Computed values

Task: estimate the DFT-HSE06 result for an Al–La defect pair (AlZr–LaZr) in m-zirconia (charge -1, spin 1/2, about C1 symmetry, nucleus: Zr with 7 O at 2.03 to 2.36 Å, 2.15 Å from the atom with the most spin) (remark: this charge is never the stable one; the isotropic part lacks core polarization).
Answer: b(⁹¹Zr) (axial hf coupling, A∥ = a + 2b) -0.65 MHz